Calculated properties

orthorhombic KRb3Ni2O4 [Amm2, no. 38] was studied in DFT (PBE), where its largest atomic spin magnetic moment equals 1.181 μB. A (001) film of Ta2NbGe4Si2 (about 13 Å thick (on the ordered crystal's own axes)) was studied in DFT (r2SCAN), where its N(E) within ~0.2 eV of E_F equals 0.643 states/eV per atom. A sheet of r-BN [R3m] (3 layers) was studied in DFT (LDA) (remark: doubtful), where its conduction band minimum below the vacuum level equals 2.4 eV. In experiments on BN (cubic, F-43m), the electron affinity is -0.3 eV. orthorhombic Mo2WO9 [Cmmm, no. 65] was studied in PET-MAD-S 1.6 (machine-learned potential), where its bulk modulus equals 166 GPa. Within DFT (PBEsol), the (110) surface of rock-salt BaSe [Fm-3m] (9.3 Å film) is found to have an ionisation energy of 4.0 eV. Experiment gives BaSe (cubic, Fm-3m) an ionisation energy of 4.7 eV (298 K, photoelectric threshold). monoclinic HfTiSi2 [P21/m, no. 11] was studied in optB88-vdW, where its N(E) within ~0.4 eV of E_F equals 0.373 states/eV per atom. trigonal Zn4SSe2Te (11-20) [P3m1, no. 156] (4.1-Å-thick slab) was studied in DFT (PBE), where its conduction band minimum below the vacuum level equals 3.2 eV. A neutral Mo vacancy (site 2 of 2) in MoN [P63/mmc] (32-atom cell, N-rich) was studied in PET-OMat-S (machine-learned potential), where its E_form equals -0.9 eV.